Simulation summary

According to r2SCAN on r2SCAN+rVV10 geometries, the reaction Si-H + HCl → Si-Cl + H2 of one molecule with one Si-H bond in hydrogenated amorphous silicon carbonitride (SiCN:H) with 39% H (modelled as Si36N22C28H54) (at one 1.5 Å bond picked as typical, with the attacked Si bonded to 1 H, 1 N and 2 C, and the leaving H to 1 Si) (remark: barely checked against measurements; the glass is a bond-switching model; probably about 0.2 eV too low, to judge by coupled cluster on molecules) has a transition state energy ETS (referenced to the free gas and pristine glass) of 1.22 eV and an energy barrier relative to the most stable pre-reaction complex at the bond of 1.45 eV.
According to r2SCAN+rVV10, the reaction [C4H7O]* + Ru(chd)(CO)3 → [C4H7O]Ru(chd)(CO)2* + CO (Ru(chd)(CO)3 = tricarbonyl(1,3-cyclohexadiene)ruthenium) at a full inhibitor layer of butanal (bound by butanal → C4H7O* + ½ H2; 3.8 per nm²) on bare Ru(0001) (1.57 nm² cell) (remark: an unconfirmed saddle) has a length of the reacting Ru–O bond in the transition-state structure of 2.71 Å and a length of the reacting Ru–C bond in the transition-state structure of 2.83 Å.
At the LAK on r2SCAN geometries level, an O atom (bonded to 4 Zn; 2.91 Å from the defect) at interstitial H (charge +1; as a hydroxyl; nearest metals Zn at 2.5 Å, Zn at 2.5 Å, Zn at 2.5 Å, Zn at 2.6 Å and Zn at 2.7 Å) in amorphous In-Zn mixed oxide with a molar In-to-Zn ratio of 1:3 (remark: such values missed their lab check; a learned potential made the glass) shows a ¹⁷O quadrupole coupling constant (C_Q) of -3.07 MHz.
At the ωB97M-V/C-PCM//B3LYP-D4 level, the aqueous cleavage of the Ga-O bond of Ga(OH)2(H2O)-OSn(OH)3 (a cluster model of an oxide of In, Ga, Zn or Sn, such as IGZO or ITO) by OH⁻ (1 M etchant, +3 explicit H2O, hydrolytic cleavage) (remark: this method missed its lab check; the metal has fewer neighbors than in many solids, so may react far more easily than its film; the metal may hold too few waters; ωB97M-V's barriers on metals are below measured ones; forms with a further bridge, which can be much lower, were left out) shows a Δ‡G at 25 °C (greatest increase from the reactants or any preceding local minimum) of 29.9 kJ mol⁻¹ and a log₁₀(k_TST/s⁻¹) per bond (25 °C, [etchant] = 1 M) of 7.6.
At the r2SCAN+rVV10//rev-vdW-DF2 level, Si2H6 adsorbed on Si-terminated HfSi(210) (axes b < c < a) (remark: the same calculation in rev-vdW-DF2 missed its lab check) shows an adsorption energy E_ads (negative = bound) of -1.78 eV and a reaction energy of formation from gaseous SiH4 and gaseous H2 of -1.66 eV.
According to HSE06 at r2SCAN's lattice, a Si dopant on a Zr site paired with the O self-interstitial in monoclinic ZrO2 (charge state 0, 3-fold coordinated O site, C1 symmetry) (remark: the structure may be metastable in r2SCAN) has an O–O bond length at the defect of 1.422 Å and a length of the shortest Si–O bond at the defect center of 1.656 Å.
According to a collision-limit estimate on ωB97M(2)//PBE0-D3(BJ), the gas-phase reaction MoCl2(NH2)3 → MoCl2(NH2)2 + NH2 (remark: not checked against measurements) has a log10 of the upper-bound first-order rate constant (s⁻¹) in the high-pressure limit at 200 °C of -11.0, a log10 of the upper-bound first-order rate constant (s⁻¹) in the high-pressure limit at 300 °C of -5.7 and a log10 of the upper-bound first-order rate constant (s⁻¹) in the high-pressure limit at 400 °C of -2.0.
According to PBEsol + Kubo-Greenwood, P randomly substituted for Si in tetragonal MoSi2 (I4/mmm) (9% of Si sites, equivalent to 5.8 per 100 total lattice sites, no thermal vibrations, isotropic average) (remark: not checked against measurements; over 15% unsure, as the sampled cells differ; the extrapolation to zero broadening is over 20% unsure; the host has few or slow carriers, so it may be off severalfold) has a ρ0 of 39.4 μΩ-cm and a ρ_res/c (c = defect concentration) of 6.8 μΩ cm per % of sites.
At the ωB97M-V//ωB97X-D3(BJ) level, the gas-phase dissociation Rh(thd)⁻ → Rh⁻ + thd (thd: 2,2,6,6-tetramethyl-3,5-heptanedionato) (remark: not checked against measurements; a ground state's spin is unsure; spin-contaminated; an atom's spin-orbit lowering may be too small) shows a reaction energy for dissociation at 0 K of 3.16 eV.
At the HISS level, H interstitial in amorphous In-Zn-O (In:Zn = 1:5) (150-atom model no. 2) (remark: a learned potential made the glass; the activation energy is too high, to judge by measurements) shows an effective long-range hopping barrier with the deepest site as energy zero, charge +1 of 1.39 eV.
At the HSE level, isolated iron adatom on an unsupported 2H-MoS2 monolayer (remark: a hybrid suits the metal reservoir poorly; not checked against measurements) shows a formation energy for charge state q = 0, with μ_Fe from body-centered cubic Fe of 2.50 eV.
According to r2SCAN+rVV10, a 6-atom In cluster on hydroxylated α-Al2O3(0001), with 15.3 bridging OH per nm² (unreacted with the surface) (remark: this method missed its lab check; the flat form isn't level) has an energy of the heaped or upright form less the flat-lying form of -0.05 eV.
At the harmonic transition-state theory on RPBE//rev-vdW-DF2 level, Cl loss from SiH2Cl2* to give SiH2Cl* and Cl* on the Si-terminated (111) facet of C54-type TiSi2 already carrying 8.8 Si adatoms per nm² (surface cell area 1.36 nm²) (remark: the reactant is unbound in this method, so this means little) shows a log₁₀ of the forward rate constant kf (s⁻¹) at 200 °C of 1.7, a log₁₀ of the forward rate constant kf (s⁻¹) at 300 °C of 3.5 and a log₁₀ of the forward rate constant kf (s⁻¹) at 400 °C of 4.7.
At the optB86b-vdW on r2SCAN geometries level, a Zn dopant on a N site in cubic HfN (Fm-3m) (rich limits from the elemental reference phases or the onset of spontaneous vacancy formation, neglecting secondary compound phases) (remark: not checked against measurements) shows a dissolution energy of Zn from bulk Zn (Hf-rich) of 3.44 eV and a dissolution energy of Zn from bulk Zn (N-rich) of 5.10 eV.
According to LC-ωPBE-D3(BJ)/SMD//B3LYP-D4 with no outer waters, the aqueous conversion of [Co(C3H6NO3)(H2O)4]⁺ (octahedral, quartet, ligand bound by 1 amine N and 1 carboxyl O, protonated at alcohol O) to [Co(C3H6NO3)(H2O)3]⁺ (octahedral, quartet, ligand bound by 1 alcohol OH, 1 amine N and 1 carboxyl O, protonated at coordinated alcohol O) (balanced by liquid water; ligand, in any protonation state: L-serinate) (remark: not checked against measurements) has a standard Gibbs free energy change at 25 °C of -5.2 kJ mol⁻¹.
According to r²SCAN, an O atom (bonded to 2 In, 1 Ga and 1 Zn; to 1 In, 1 Ga and 1 Zn without the defect; 2.42 Å from the defect) at an O vacancy holding one H (charge +1; as H on metal; the missing O was bonded to 1 In, 2 Ga and 1 Zn; nearest metals Zn at 1.9 Å, In at 2.0 Å, Ga at 2.4 Å, Ga at 2.9 Å and Ga at 3.2 Å) in amorphous oxide with a metal composition of In:Ga:Zn = 1:2:1 (remark: such values missed their lab check; a learned potential made the glass; includes a lasting rearrangement of the glass) has a ¹⁷O quadrupole coupling constant (C_Q) of -2.69 MHz and an EFG tensor asymmetry of 0.66.